DFT results

antifluorite K2Se (space group No. 225), external pressure of 3 GPa by mBJ → computed smallest direct gap 5.057 eV
delafossite CuGaO2 (space group R-3m), +1% biaxial strain in the (0001) plane by PET-OMAD-S (machine-learned potential) → energy relative to the unstrained cell 1.835 meV/atom, mean in-plane stress, positive in tension 2.655 GPa
wurtzite GeC (space group No. 186), ε_biax = +1% in the (0001) plane by B3LYP → computed band gap 3.93 eV
rock-salt LiF by DFT-PBEsol → lattice constant a 4.003 Å, density 2.686 g/cm³, mean distance to the nearest neighbour 2.001 Å, shortest distance from F to its first shell of neighbours 2.001 Å, longest distance from F to its first shell of neighbours 2.001 Å; vs experiment: a = 4.027 Å, density 2.64 g/cm³ (single crystal, 295.4 K)